DFT results

SevenNet-l3i5 (machine-learned potential) gives CaHgMg<sub>2</sub>S<sub>4</sub> (R3m, rhombohedral) a wavenumber of the lowest-lying optical phonon at the Brillouin zone centre (negative if imaginary) of 37.94 1/cm. MACE-MPA-0+D3(BJ) (machine-learned potential) gives N<sub>2</sub>PbSi (P3m1, trigonal) a wavenumber of the lowest-lying optical phonon at the Brillouin zone centre (negative if imaginary) of 109.0 1/cm. EAM (force field) predicts that Ta<sub>2</sub>W<sub>3</sub> (C2/m, monoclinic) has a wavenumber of the lowest-lying optical phonon at the Brillouin zone centre (negative if imaginary) of 91.72 1/cm. SevenNet-0 (machine-learned potential) gives a nanosheet of HfSSe (-1.6% uniaxial strain along the shortest lattice vector) a wavenumber of the lowest-lying optical phonon at the Brillouin zone centre (negative if imaginary) of 52.14 1/cm. DFT-PBEsol gives HfO<sub>4</sub>Zr (P-4m2, tetragonal) (+3% strain applied along the [110] axis) a wavenumber of the lowest-lying optical phonon at the Brillouin zone centre (negative if imaginary) of 50.60 1/cm and a mean electronic dielectric constant ε<sub>∞</sub> of 5.386. DFT-PBE predicts that O<sub>4</sub>SiTi (Cmmm, orthorhombic) (remark: doubtful) has a wavenumber of the lowest-lying optical phonon at the Brillouin zone centre (negative if imaginary) of 25.95 1/cm, a mean electronic dielectric constant ε<sub>∞</sub> of 5.748 and a mean long-wavelength refractive index of 2.397. MACE-MPA-0 (machine-learned potential) gives Zn2TiGeO6 (R3) a wavenumber of the lowest-lying optical phonon at the Brillouin zone centre (negative if imaginary) of 120.3 1/cm. DFT-PBE gives HgLiNa (P-6m2, hexagonal) (same cell size and shape as NaAuHg) a wavenumber of the lowest-lying optical phonon at the Brillouin zone centre (negative if imaginary) of -49.23 1/cm. Experimentally, unstrained Li3N (P6/mmm) has a refractive index of 2.12 (at 589 nm, only one index listed). DFT-PBE gives alpha-Li<sub>3</sub>N (biaxially strained by +1% in the (0001) plane) (remark: doubtful) a wavenumber of the lowest-lying optical phonon at the Brillouin zone centre (negative if imaginary) of -38.24 1/cm, a mean electronic dielectric constant ε<sub>∞</sub> of 5.891 and a mean long-wavelength refractive index of 2.427. DFT-PBE predicts that a nanosheet of HfTe<sub>4</sub>W (under an in-plane biaxial strain of +1%) has a wavenumber of the lowest-lying optical phonon at the Brillouin zone centre (negative if imaginary) of 54.05 1/cm. PET-MAD-S 1.6 (machine-learned potential) predicts that Ni<sub>2</sub>Sc (Fd-3m, cubic) has a wavenumber of the lowest-lying optical phonon at the Brillouin zone centre (negative if imaginary) of 122.4 1/cm. CHGNet 0.3.0 (machine-learned potential) predicts that CsInMoWO8 (P3m1) has a wavenumber of the lowest-lying optical phonon at the Brillouin zone centre (negative if imaginary) of -42.77 1/cm. SevenNet-l3i5 (machine-learned potential) gives Ge<sub>2</sub>HfO<sub>8</sub>Si (Pmmm, orthorhombic) a wavenumber of the lowest-lying optical phonon at the Brillouin zone centre (negative if imaginary) of 83.17 1/cm. DFT-PBE gives B2 MoW (+1.5% biaxial (001) strain at constant perpendicular cell length) a wavenumber of the lowest-lying optical phonon at the Brillouin zone centre (negative if imaginary) of 168.5 1/cm. MACE-MPA-0 (machine-learned potential) predicts that ScSbSTe2 (Pm) has a wavenumber of the lowest-lying optical phonon at the Brillouin zone centre (negative if imaginary) of 46.16 1/cm. DFT-PBE gives WC-type NbN (P-6m2) (on the lattice of WN) a wavenumber of the lowest-lying optical phonon at the Brillouin zone centre (negative if imaginary) of 545.3 1/cm. DFT-PBE gives CaMgAsI (Pmm2) a wavenumber of the lowest-lying optical phonon at the Brillouin zone centre (negative if imaginary) of 39.42 1/cm, a mean electronic dielectric constant ε<sub>∞</sub> of 5.350 and a mean long-wavelength refractive index of 2.313. SevenNet-0 (machine-learned potential) predicts that CdO<sub>4</sub>Zn<sub>3</sub> (Imm2, orthorhombic) has a wavenumber of the lowest-lying optical phonon at the Brillouin zone centre (negative if imaginary) of -157.9 1/cm. DFT-PBE gives BInSb<sub>2</sub> (P-4m2, tetragonal) (biaxially strained by +2% in the (001) plane) a wavenumber of the lowest-lying optical phonon at the Brillouin zone centre (negative if imaginary) of 47.86 1/cm. PET-MAD-S 1.6 (machine-learned potential) gives CNb (P6<sub>3</sub>/mmc, hexagonal) a wavenumber of the lowest-lying optical phonon at the Brillouin zone centre (negative if imaginary) of 161.6 1/cm. PET-OMat-S+D3(BJ) (machine-learned potential) gives CaMg2As2 (P-3m1) a wavenumber of the lowest-lying optical phonon at the Brillouin zone centre (negative if imaginary) of 112.8 1/cm. PET-OMat-S (machine-learned potential) gives a nanosheet of Bi<sub>2</sub>MnS<sub>4</sub> a wavenumber of the lowest-lying optical phonon at the Brillouin zone centre (negative if imaginary) of 28.95 1/cm. DFT-PBE gives B<sub>2</sub>NP (R3m, rhombohedral) (biaxially strained by -1% in the (0001) plane) a wavenumber of the lowest-lying optical phonon at the Brillouin zone centre (negative if imaginary) of 297.7 1/cm. PET-MAD-S 1.6+D3(BJ) (machine-learned potential) predicts that Ga4Te2SeS (P3m1) (-2.4% biaxial strain in the (0001) plane) has a wavenumber of the lowest-lying optical phonon at the Brillouin zone centre (negative if imaginary) of 20.07 1/cm.